Task: estimate the HISS+SOC result for CsK2AsO4 (I-42m) (at 2.5 GPa).
Answer: computed electronic band gap 6.49 eV

Task: estimate the SCAN0 result for monoclinic AlGaInSb3 (Cc).
Answer: computed electronic band gap 1.70 eV

Q: What does GGA-PBEsol give for rhombohedral Al4As3BSb2 (R3m)?
A: The C44 is 29.42 GPa, the Poisson's ratio (Voigt–Reuss–Hill average) is 0.293, the Vickers hardness (empirical model) is 4.775 GPa, the polycrystalline longitudinal sound velocity is 5.099 km s⁻¹, the vt (polycrystal) is 2.759 km s⁻¹ and the Debye temperature ΘD from the average sound velocity is 320.2 K.

Q: What does GGA-PBEsol give for rhombohedral AgBa2Br6K (R3)?
A: The electron effective mass m* is 0.39 m_e.

Task: estimate the PET-OMAD-S (machine-learned potential) result for orthorhombic Ni6TaV (Cmmm) (+3% [100] uniaxial strain).
Answer: mean atomic volume 11.5 Å^3/atom

Q: What does GGA-PBEsol give for tetragonal Co2FeSb (I4/mmm)?
A: The a-axis lattice constant is 3.892 Å, the length of lattice vector c is 6.674 Å, the mass per unit volume is 9.705 g/cm³, the ⟨dNN⟩ is 2.563 Å, the minimum first-shell distance around Fe is 2.563 Å and the first-shell Fe bond distance (max.) is 2.752 Å.

Task: estimate the LAK result for Mg2GeSiAs4 (I-4).
Answer: hole effective mass mh* harmonically averaged over directions 0.275 m_e

Task: estimate the PET-MAD-S 1.6 (machine-learned potential) result for hexagonal BaLiSb (P-6m2).
Answer: frequency of the lowest Γ-point optical mode (negative values denote imaginary frequencies) 79.39 cm^-1

Task: estimate the MACE-MPA-0+D3(BJ) (machine-learned potential) result for cubic AlO4Ta (F-43m).
Answer: formation enthalpy -2.97 eV per atom

Task: estimate the GGA-PBEsol result for trigonal IrNi3Rh5 (P31m).
Answer: C33 497.6 GPa, C44 133.1 GPa, largest on-site spin moment 0.387 μ_B, Poisson's ratio (Voigt–Reuss–Hill average) 0.274, polycrystalline longitudinal sound velocity 6.081 km s⁻¹ and vt (polycrystal) 3.395 km s⁻¹

Task: estimate the r²SCAN result for A15 SiV3 (+0.8% [111] uniaxial strain).
Answer: frequency of the lowest Γ-point optical mode (negative values denote imaginary frequencies) 99.81 cm^-1

Q: What does GGA-PBEsol give for Ca2HfSnO6 (C2/m) (remark: without LO-TO splitting)?
A: The ω_max(Γ) is 767 cm^-1.